am-InGaZnO<sub>4</sub>, In atom (neighbours O at 2.04, 2.14, 2.17 and 2.51 Å; H at 1.72 Å; nearest metal Zn at 3.09 Å; 1.72 Å from the defect) at an O vacancy holding one H (charge -1; as H on metal; the missing O was bonded to 2 In and 1 Zn; nearest metals In at 1.9 Å, Zn at 2.2 Å, In at 2.2 Å, Ga at 3.3 Å and Ga at 3.6 Å)
functional: HSE06 ΔSCF on r2SCAN geometries
remark: not checked against measurements; a learned potential made the glass; it may ionize in a larger cell; metals trap two of the electrons, and in HSE06 such forms are almost never as stable as charge +1; includes a lasting rearrangement of the glass; without the cell's charged background, about 0.2 eV higher per unit of positive charge
E<sub>B</sub>(In 3d) − ⟨E<sub>B</sub>(In 3d, defect-free film)⟩: -0.39 eV

gaseous WSF2⁻, doublet, anion of: difluorosulfidotungsten
functional: ωB97X-D3(BJ)
charge on the W atom from Hirshfeld population analysis (HPA): 0.06 e
charge on the S atom from Hirshfeld population analysis (HPA): -0.48 e
Hirshfeld partial charge on each fluorine atom: -0.29 e
Hirshfeld spin population ρ<sub>spin</sub>(W): 0.93
Hirshfeld spin population ρ<sub>spin</sub>(S): -0.03
unpaired spin population on each fluorine from Hirshfeld analysis: 0.05

two-atom system of uncharged B and Na in free space, most stable electronic state found, E = 0 for the dissociated atoms
functional: scalar-relativistic Hartree-Fock
remark: not checked against measurements
pair potential V(r) at r = 0.05 Å: 11366.9 eV
pair potential V(r) at r = 0.07 Å: 7282.6 eV
pair potential V(r) at r = 0.1 Å: 4363.4 eV
pair potential V(r) at r = 0.125 Å: 3071.8 eV
pair potential V(r) at r = 0.15 Å: 2258.9 eV
pair potential V(r) at r = 0.2 Å: 1344.9 eV

Cl<sub>2</sub> adsorbed on Si(100)-(2×1) with one NH<sub>2</sub> and one H per dimer, all NH<sub>2</sub> on the same side of the row, 0.85 intact molecules per nm²
functional: r2SCAN+rVV10
remark: not checked against measurements; at best metastable, as a reacted form is lower in r2SCAN+rVV10
energy of adsorption, negative when adsorption is favorable: -0.66 eV

diamond-cubic Ge [Fd-3m], vacancy of Ge, at the measured lattice, charge -2, spin 1, about C3v symmetry, nucleus: Ge with 4 Ge at 2.46 to 2.52 Å, 4.44 Å from the atom with the most spin, mean of 3 alike
functional: HSE06
remark: the ground state is unsure; probably depends on the cell's size; sensitive to the k-mesh; the isotropic part lacks core polarization
smallest-magnitude principal value of the ⁷³Ge hyperfine tensor: -2.93 MHz
intermediate-magnitude principal value of the ⁷³Ge hyperfine tensor: -2.99 MHz
largest-magnitude principal value of the ⁷³Ge hyperfine tensor: -4.54 MHz

free-standing (101) slab of tetragonal (P42/nmc) HfO<sub>2</sub> with 3 cation layers, indices based on a 3.6 × 3.6 × 5.2 Å unit cell, F substituted for 4 O per 45 Å² on each face, 2 F per O removed
functional: r2SCAN+rVV10
remark: the same calculation in HSE06 missed its lab check; it may have no barrier to the lower form; only metastable; the k-mesh can miss a band edge
bulk-referenced ionization potential (average of the two surfaces): 10.56 eV

bare WC(0001), ending in W, reaction Hf(NMe2)4 → C8H23HfN4* + H* (by C-H scission; Hf(NMe2)4 = tetrakis(dimethylamido)hafnium), slab cell with a surface area of 0.88 nm²
functional: rev-vdW-DF2//r2SCAN+rVV10
remark: r2SCAN+rVV10 missed its lab check on barriers; crowded by its periodic images
activation barrier from the adsorbed state: 0.58 eV
transition-state energy referenced to the reactants at infinite separation: -3.01 eV

Ga-Zn-O in the amorphous phase (Ga:Zn at. ratio 5:1), O atom (bonded to 2 Ga and 1 Zn; 3.90 Å from the defect) at interstitial H (charge -1; as H on metal; nearest metals Ga at 1.5 Å, Ga at 2.0 Å, Ga at 3.2 Å, Zn at 3.3 Å and Ga at 3.6 Å)
functional: HSE06 on r2SCAN geometries
remark: such values missed their lab check; a learned potential made the glass; usually not the lowest form at this charge; includes a lasting rearrangement of the glass
nuclear quadrupole coupling constant C_Q of ¹⁷O: 4.67 MHz